Formula & Case & Theory & Remark & Result \\
\hline
S-doped GaP (F-43m, 6.25% of P sites substituted, 1.5×10²¹ cm⁻³) & periodic dopants in charge state q = 0, undoped lattice parameters from r2SCAN, w/o SOC & TASK on r2SCAN geometries & not checked against measurements & band velocity relative to the undoped band's (corrected for the array's band folding, at the Fermi surface) 0.98; spectral weight kept by the unfolded band (at the Fermi surface) 88 %; share of the band on S (at the Fermi surface) 4.9 %; share of the band on the replaced atom before doping (at the Fermi surface) 2.5 % \\
bulk AlAs (F-43m) in which 1.56% of the arsenic sites are occupied by carbon (impurity density 3.4×10²⁰ cm⁻³) & periodic dopants in charge state q = 0, undoped lattice parameters from r2SCAN, w/o SOC & LAK on r2SCAN geometries & not checked against measurements & band velocity relative to the undoped band's (corrected for the array's band folding, at the Fermi surface) 0.98; spectral weight kept by the unfolded band (at the Fermi surface) 97 %; share of the band on C (at the Fermi surface) 0.9 %; share of the band on the replaced atom before doping (at the Fermi surface) 1.3 % \\
AlSb (F-43m) with Si on 3.12% of the Sb sites (5.4×10²⁰ cm⁻³) & periodic array of neutral dopants, at the undoped r2SCAN+rVV10 lattice, no spin-orbit coupling & DFT-r2SCAN & not checked against measurements & band velocity relative to the undoped band's (corrected for the array's band folding, at the Fermi surface) 0.99; spectral weight kept by the unfolded band (at the Fermi surface) 99 %; share of the band on Si (at the Fermi surface) 2.4 %; share of the band on the replaced atom before doping (at the Fermi surface) 2.7 % \\
Se_P-doped InAlP2 (P-4m2) at 3.12% site fraction, 6.8×10²⁰ Se/cm³ & non-SOC calculation, ordered alloy host at its undoped r2SCAN lattice constants, periodic neutral impurity array & TASK on r2SCAN geometries & not checked against measurements & band velocity relative to the undoped band's (corrected for the array's band folding, at the Fermi surface) 1.03; spectral weight kept by the unfolded band (at the Fermi surface) 91 %; share of the band on Se (at the Fermi surface) 2.6 %; share of the band on the replaced atom before doping (at the Fermi surface) 1.3 % \\
Sn-substituted Si3Ge (P-4m2, 1.04% of Si atoms replaced, dopant density 3.8×10²⁰ cm⁻³) & ordered alloy host, neutral dopants in a periodic supercell, site with 2 Si and 2 Ge neighbors, lattice fixed at undoped r2SCAN values, C2v site, without spin-orbit coupling & TASK on r2SCAN geometries & not checked against measurements; another form is close in energy, and other methods may prefer it & band velocity relative to the undoped band's (corrected for the array's band folding, conduction band, at the level that one electron per dopant would reach) 1; spectral weight kept by the unfolded band (conduction band, at the level that one electron per dopant would reach) 99 %; share of the band on Sn (conduction band, at the level that one electron per dopant would reach) 0.8 %; share of the band on the replaced atom before doping (conduction band, at the level that one electron per dopant would reach) 0.7 % \\
heavily Se-doped In2O3 (Ia-3) with 2.08% substitution on the O sublattice (9.5×10²⁰ cm⁻³) & periodic dopants in charge state q = 0, undoped lattice parameters from r2SCAN, w/o SOC & TASK on r2SCAN geometries & not checked against measurements & band velocity relative to the undoped band's (corrected for the array's band folding, conduction band, at the level that one electron per dopant would reach) 1; spectral weight kept by the unfolded band (conduction band, at the level that one electron per dopant would reach) 96 %; share of the band on Se (conduction band, at the level that one electron per dopant would reach) 1.4 %; share of the band on the replaced atom before doping (conduction band, at the level that one electron per dopant would reach) 0.9 % \\
crystalline InGaZnO4 (R3m) containing 4.9×10²⁰ cm⁻³ of substitutional F on 1% of the O positions & Ga and Zn on distinct layers, neutral supercell dopants, site coordinated by 1 Ga + 3 Zn, host r2SCAN lattice constants, 3m site symmetry, SOC neglected & TASK on r2SCAN geometries & not checked against measurements; another form is close in energy, and other methods may prefer it & band velocity relative to the undoped band's (corrected for the array's band folding, at the Fermi surface) 1; spectral weight kept by the unfolded band (at the Fermi surface) 99 %; share of the band on F (at the Fermi surface) 0.2 %; share of the band on the replaced atom before doping (at the Fermi surface) 0.4 % \\
bulk GaP (F-43m) in which 3.12% of the gallium sites are occupied by cadmium (impurity density 7.7×10²⁰ cm⁻³) & periodic dopants in charge state q = 0, undoped lattice parameters from r2SCAN, w/o SOC & LAK on r2SCAN geometries & not checked against measurements & band velocity relative to the undoped band's (corrected for the array's band folding, at the Fermi surface) 0.95; spectral weight kept by the unfolded band (at the Fermi surface) 80 %; share of the band on Cd (at the Fermi surface) 5.1 %; share of the band on the replaced atom before doping (at the Fermi surface) 0.8 % \\
InGaZnO4 (R3m) with Lu on 11.1% of the Zn sites (1.4×10²¹ cm⁻³) & crystal with Ga and Zn in separate layers, periodic array of neutral dopants, at the undoped r2SCAN lattice, no spin-orbit coupling & TASK on r2SCAN geometries & not checked against measurements & band velocity relative to the undoped band's (corrected for the array's band folding, at the Fermi surface) 1; spectral weight kept by the unfolded band (at the Fermi surface) 99 %; share of the band on Lu (at the Fermi surface) 0.9 %; share of the band on the replaced atom before doping (at the Fermi surface) 0.8 % \\
Si3Ge (P-4m2) with Al on 0.521% of the Si sites (1.9×10²⁰ cm⁻³) & ordered alloy, periodic array of neutral dopants, site beside 2 Si and 2 Ge, at the undoped r2SCAN lattice, site symmetry mm2, no spin-orbit coupling & TASK on r2SCAN geometries & not checked against measurements; another form is close in energy, and other methods may prefer it & band velocity relative to the undoped band's (corrected for the array's band folding, at the Fermi surface) 0.98; spectral weight kept by the unfolded band (at the Fermi surface) 83 %; share of the band on Al (at the Fermi surface) 1.4 %; share of the band on the replaced atom before doping (at the Fermi surface) 0.3 % \\
β-Ga2O3:Bi (C2/m) with [Bi] = 3.2×10²¹ cm⁻³ (8.33% of the Ga sites) & periodic neutral impurity centers, 6 O in the first coordination shell, pristine r2SCAN lattice vectors, non-SOC calculation & HSE06 on r2SCAN geometries & not checked against measurements & band velocity relative to the undoped band's (corrected for the array's band folding, conduction band, at the level that one electron per dopant would reach) 0.83; spectral weight kept by the unfolded band (conduction band, at the level that one electron per dopant would reach) 65 %; share of the band on Bi (conduction band, at the level that one electron per dopant would reach) 9.7 %; share of the band on the replaced atom before doping (conduction band, at the level that one electron per dopant would reach) 4.1 % \\
Fd-3m Si_(1−x)Be_x with x = 1.56% (7.7×10²⁰ substitutional Be atoms per cm³) & periodic dopants in charge state q = 0, undoped lattice parameters from r2SCAN, w/o SOC & LAK on r2SCAN geometries & not checked against measurements; the mass is rough, as the band is strongly mixed & band velocity relative to the undoped band's (corrected for the array's band folding, at the Fermi surface) 0.95 \\
Ti-substituted ZnO (P63mc, Zn-site dopant fraction 6.25%, dopant concentration 2.6×10²¹ cm⁻³) & neutral-dopant supercell, cell held at the pristine r2SCAN lattice, mirror-only site symmetry, spin-orbit coupling omitted & LAK on r2SCAN geometries & not checked against measurements; another form is close in energy, and other methods may prefer it & band velocity relative to the undoped band's (corrected for the array's band folding, at the Fermi surface) 0.96; spectral weight kept by the unfolded band (at the Fermi surface) 92 %; share of the band on Ti (at the Fermi surface) 5.6 %; share of the band on the replaced atom before doping (at the Fermi surface) 2.7 % \\
β-Ga2O3 (space group C2/m) doped with 6.3×10²⁰ cm⁻³ S substituting for 1.11% of the O & neutral-dopant supercell, site adjacent to 3 Ga atoms (1 on tetrahedral sites), cell held at the pristine r2SCAN lattice, spin-orbit coupling omitted & TASK on r2SCAN geometries & not checked against measurements & band velocity relative to the undoped band's (corrected for the array's band folding, conduction band, at the level that one electron per dopant would reach) 1; spectral weight kept by the unfolded band (conduction band, at the level that one electron per dopant would reach) 98 %; share of the band on S (conduction band, at the level that one electron per dopant would reach) 0.7 %; share of the band on the replaced atom before doping (conduction band, at the level that one electron per dopant would reach) 0.5 % \\
Sb-substituted Si3Ge (P-4m2, 0.521% of Si atoms replaced, dopant density 1.9×10²⁰ cm⁻³) & ordered alloy host, neutral dopants in a periodic supercell, site with 2 Si and 2 Ge neighbors, lattice fixed at undoped r2SCAN values, C2v site, without spin-orbit coupling & DFT-r2SCAN & not checked against measurements; another form is close in energy, and other methods may prefer it & band velocity relative to the undoped band's (corrected for the array's band folding, at the Fermi surface) 0.99; spectral weight kept by the unfolded band (at the Fermi surface) 99 %; share of the band on Sb (at the Fermi surface) 1.5 %; share of the band on the replaced atom before doping (at the Fermi surface) 0.4 % \\
tellurium-doped diamond (Fd-3m, 0.781% of C sites substituted, 1.4×10²¹ cm⁻³) & neutral impurities periodically arranged on sites of 3m symmetry, undoped crystal's r2SCAN cell dimensions, no spin-orbit interaction & LAK on r2SCAN geometries & not checked against measurements; another form is close in energy, and other methods may prefer it & band velocity relative to the undoped band's (corrected for the array's band folding, conduction band, at the level that one electron per dopant would reach) 0.91; spectral weight kept by the unfolded band (conduction band, at the level that one electron per dopant would reach) 70 %; share of the band on Te (conduction band, at the level that one electron per dopant would reach) 13 %; share of the band on the replaced atom before doping (conduction band, at the level that one electron per dopant would reach) 0.8 % \\
2H-WSe2 (space group P63/mmc) with S replacing 2.08% of the Se atoms (6.7×10²⁰ cm⁻³) & neutral dopants periodically arranged in the layered bulk, cell fixed to the undoped r2SCAN+rVV10 one, spin-orbit interaction omitted & r2SCAN on r2SCAN+rVV10 geometries & not checked against measurements & band velocity relative to the undoped band's (corrected for the array's band folding, conduction band, at the level that one electron per dopant would reach) 0.99; spectral weight kept by the unfolded band (conduction band, at the level that one electron per dopant would reach) 99 %; share of the band on S (conduction band, at the level that one electron per dopant would reach) 0.3 %; share of the band on the replaced atom before doping (conduction band, at the level that one electron per dopant would reach) 0.5 % \\